Calculated properties

Task: estimate the r2SCAN ΔSCF on r2SCAN+rVV10 geometries result for a C atom (bonded to 2 H, C and In; one of 3 alike) of intact adsorbed InEt3 on α-cristobalite SiO2(101) with 4.9 single silanols per nm² (coverage 0.61 per nm²) (remark: not checked against measurements).
Answer: core-level C 1s binding-energy shift (relative to C bonded to 2 H, C and In in gaseous InEt3) -0.55 eV, initial-state part of the C 1s shift (relative to C bonded to 2 H, C and In in gaseous InEt3) -0.04 eV and final-state (screening) part of the C 1s shift (relative to C bonded to 2 H, C and In in gaseous InEt3) -0.51 eV